Computed values

With MACE-MPA-0 (machine-learned potential), we obtain for GaAlP2 [P-4m2] (at 1.5 GPa) a volume per atom of 20.5 Å³ per atom. With PET-OMat-S (machine-learned potential), we obtain for orthorhombic Co2Ru2NbTa [Imm2, #44] a volume per atom of 14.2 Å³ per atom. With r²SCAN, we obtain for tetragonal ScBN2 [I4_1/amd, #141] (at 5 GPa) (remark: doubtful) a ΔH relative to P3m1 of -115.1 meV/atom. With GGA-PBEsol, we obtain for tetragonal InScLu2N4 [I-4m2, #119] (-0.75% biaxial strain in the (110) plane) a relative change in the (110) interplanar spacing of 0.434 %.